Simulation summary

O vacancy with added S near the amorphous Al2O3/amorphous InGaZnO4 interface, depth in a-Al2O3 = 2.0 Å, relative to interface 1 / DFT-HSE06 (remark: one site in one model; not checked against measurements) / binding energy of S relative to a free S atom (positive if bound), charge state +1 before and after binding: 2.89 eV / binding energy of S relative to a free S atom (positive if bound), charge state 0 before and after binding: 4.09 eV
an O vacancy with added S near the interface of amorphous SiO2 on amorphous InGaZnO4 (model 2), 6.6 Å into the amorphous InGaZnO4 from interface 1 / DFT-HSE06 (remark: one site in one model; not checked against measurements) / binding energy of S relative to a free S atom (positive if bound), charge state +1 before and after binding: 3.94 eV / binding energy of S relative to a free S atom (positive if bound), charge state 0 before and after binding: 5.18 eV / sulfur binding energy (positive when bound, relative to the free atom) for EF at the bottom of the conduction band of amorphous InGaZnO4: 5.18 eV